First-principles data

| Formula | Space group | System | Method | Remark | Result |
|---|---|---|---|---|---|
| IrO2 | P42/mnm | Ar migration by the interstitial mechanism, in the fastest direction, along [001] | RPBE + harmonic transition-state theory on rescaled r2SCAN geometries and vibrations | not checked against measurements; the small cell strains the saddle, raising its energy; most of the impurity would be trapped at vacancies, so a measured diffusivity would be lower | log10 of the diffusion coefficient in m²/s at 100 °C -9.3; log10 of the diffusion coefficient in m²/s at 400 °C -8.1; log10 of the diffusion coefficient in m²/s at 800 °C -7.6; diffusion activation energy Q (from the slope of the Arrhenius plot at 400 °C) 0.19 eV; log₁₀ of the diffusivity prefactor in m²/s at 400 °C -6.7 |
| one chlorine atom introduced into the amorphous TaC structure | - | mean across supercells, quantum tunneling not included | RPBE + harmonic transition-state theory on rescaled r2SCAN geometries and vibrations | not checked against measurements; a site's energy may be too low, if the glass itself settled; a most stable site has a host atom moved to another place, and a lower one may have been missed; an unconverged hop may be higher; mostly host atoms move at a saddle, so the prefactor is poor; leaves out a cell with no converged saddle; for H in metallic glasses such barriers are mostly above the measured ones; a learned potential made the glass; may be off by several orders of magnitude | log10 of the diffusion coefficient in m²/s at 25 °C -70.5; log10 of the diffusion coefficient in m²/s at 100 °C -57.8; log10 of the diffusion coefficient in m²/s at 400 °C -35.3 |
| Ni2Al3 | P-3m1 | N migration by the interstitial mechanism, in the fastest direction, within the (001) plane | RPBE + harmonic transition-state theory on rescaled r2SCAN geometries and vibrations | not checked against measurements; the lowest interstitial has a host atom off its site, which may take a high barrier to reach; in the undisturbed crystal it would dissolve less, bind to vacancies more strongly and perhaps move faster; the barrier within one plane is at rougher settings; one hop wasn't confirmed by a DFT saddle, so a barrier may be higher; reaching this path from the most stable site may cost more | log10 of the diffusion coefficient in m²/s at 100 °C -15.8; log10 of the diffusion coefficient in m²/s at 400 °C -12.3; log10 of the diffusion coefficient in m²/s at 800 °C -10.6; diffusion activation energy Q (from the slope of the Arrhenius plot at 400 °C) 0.59 eV; log₁₀ of the diffusivity prefactor in m²/s at 400 °C -7.9 |
| ZrSi2 | Cmcm | Cl diffusing interstitially, in its stable configuration Cl displaces Si and occupies its site, along [100], where diffusion is fastest | RPBE + harmonic transition-state theory on rescaled r2SCAN geometries and vibrations | not checked against measurements; one saddle of the network is mostly a move of host atoms, with an assumed prefactor; most of the impurity would be trapped at vacancies, so a measured diffusivity would be lower; reaching this path from the most stable site may cost more | log10 of the diffusion coefficient in m²/s at 100 °C -21.9; log10 of the diffusion coefficient in m²/s at 400 °C -15.3; log10 of the diffusion coefficient in m²/s at 800 °C -12.2; diffusion activation energy Q (from the slope of the Arrhenius plot at 400 °C) 1.10 eV; log₁₀ of the diffusivity prefactor in m²/s at 400 °C -7.0 |
| VSi2 | P6222 | N diffusing interstitially, direction of maximum diffusivity, which lies in the (001) plane | r2SCAN + harmonic transition-state theory | not checked against measurements | log10 of the diffusion coefficient in m²/s at 100 °C -17.4; log10 of the diffusion coefficient in m²/s at 400 °C -12.6; log10 of the diffusion coefficient in m²/s at 800 °C -10.3; diffusion activation energy Q (from the slope of the Arrhenius plot at 400 °C) 0.80 eV; log₁₀ of the diffusivity prefactor in m²/s at 400 °C -6.6 |